DFT results

[r2SCAN on HSE06 geometries] zinc-blende gallium arsenide, pair made of B at the Ga position and a Ga monovacancy, charge -2, spin 1/2, about Cs symmetry: summed spin population Σρ(As) = 0.88 electrons, summed spin population Σρ(B) = 0.01 electrons, summed spin population Σρ(Ga) = 0.12 electrons